With DFT-LDA, we obtain for LiBe$_{2}$SiGe in P4/nmm, no. 129 (-1% (001) biaxial strain) (remark: doubtful) a density of states within about 0.2 eV of the Fermi level of 0.194 states/eV per atom.
Calculations on MoPAs in Cm, no. 8 (+2.4% strain applied along the [100] axis) with GGA-PBE yield a volume of 16.3 Å³ per atom.
With GGA-PBE, we obtain for Fe$_{3}$Ni$_{4}$Hg in Pmmm, no. 47 (+1.6% (001) biaxial strain) a net magnetic moment of 1.29 μB per atom.
Calculations on AgBi$_{2}$S$_{3}$Br in P2$_{1}$/m, no. 11 (+2.4% strain applied along the [100] axis) with SevenNet-0 (machine-learned potential) yield an energy relative to the unstrained cell of 0.446 meV/atom and a uniaxial stress, positive in tension of 0.234 GPa.
Calculations on Bi-IV (+1.5% equibiaxial strain in (100), other strain components zero) with GGA-PBEsol yield a mean distance to the nearest neighbour of 3.317 Å, a shortest distance from Bi to its first shell of neighbours of 3.266 Å and a longest distance from Bi to its first shell of neighbours of 3.681 Å.
Calculations on TiNbMoSi$_{6}$ in P2, no. 3 with r²SCAN yield a density of states within about 0.2 eV of the Fermi level of 0.308 states/eV per atom.
With GFN1-xTB (tight binding), we obtain for SiSn in P6$_{3}$mc, no. 186 an energy relative to the R-3m structure of 136.9 meV/atom.
Calculations on CuSe in Fm$\bar{3}$m, no. 225 with r2SCAN+rVV10 yield a density of states within about 0.2 eV of the Fermi level of 0.492 states/eV per atom and a mean Fermi velocity of 8.522 10⁵ m/s.
With MACE-MPA-0 (machine-learned potential), we obtain for In$_{3}$GaN$_{4}$ in Cm, no. 8 a volume of 14.9 Å³ per atom.
With PET-OMAD-S+D3(BJ) (machine-learned potential), we obtain for Hf3ZrO8 in Amm2 (+0.8% biaxial strain in the (100) plane) an energy relative to the unstrained cell of 1.363 meV/atom and a mean in-plane stress, positive in tension of 2.445 GPa.
With GGA-PBE, we obtain for KLaRu$_{2}$O$_{6}$ in P4/mmm, no. 123 (-1.2% strain applied along the [001] axis) a density of states within about 0.2 eV of the Fermi level of 0.659 states/eV per atom, an energy relative to the unstrained cell of 1.276 meV/atom and a uniaxial stress, positive in tension of -2.130 GPa.
Calculations on perovskite KZnF$_{3}$ (+2% uniaxial deformation along [001], cell otherwise fixed) with PBE+D3 yield a mean electron effective mass of 0.71 electron masses.
Calculations on V$_{2}$AlGaO$_{6}$ in R3, no. 146 with GGA-PBEsol yield a net magnetic moment of 0.40 μB per atom.
With r²SCAN, we obtain for an isolated sheet of ZrS$_{2}$ (ε$_{xx}$ = +4%, other strain components zero, x ∥ shortest lattice vector) an electron affinity of 5.15 eV.
Calculations on NbP in I41md (at 2 GPa) with GGA-PBE yield a volume of 16.0 Å³ per atom.
With HSE06@PBE, we obtain for PbTeO$_{3}$ in P2$_{1}$/m, no. 11 a calculated band gap of 3.44 eV.